DFT results

- Sc2AgAsTe2 (space group R-3m): HSE06 theoretical E_g 0.00 eV
- Ga6La4O15 (space group Ima2): HSE06 theoretical E_g 4.73 eV
- Pb2Ba3Si3O11 (space group P-6): HSE06 theoretical E_g 4.14 eV
- Bi2SnNa3 (space group Cmcm): r2SCAN+rVV10 theoretical E_g 0.00 eV
- ZnAl2GeSb4 (space group I-4): r2SCAN+rVV10 theoretical E_g 0.30 eV
- Nb3TeIBr3Cl3 (space group P3m1): DD-r2SCANH with spin-orbit coupling theoretical E_g 1.81 eV
- Be2ZnS3 (space group Imm2): G0W0 with spin-orbit coupling theoretical E_g 4.61 eV
- VLa3O7 (space group Cm): HSE06 theoretical E_g 3.89 eV
- indium bismuthide (space group P4/nmm): vdW-DF-cx theoretical E_g 0.00 eV
- RbSnGe2As3 (space group Pnma): HSE06 theoretical E_g 1.45 eV
- TiGe7O16 (space group P-4): HSE06 theoretical E_g 5.74 eV
- Ta2Ca3O8 (space group I41/a): r2SCAN theoretical E_g 4.75 eV